| formula | symmetry | functional | computed band gap with spin-orbit coupling [eV] |
|---|---|---|---|
| tetragonal Au2 Ca2 In1 Pd5 | P4/mbm | r²SCAN | 0.00 |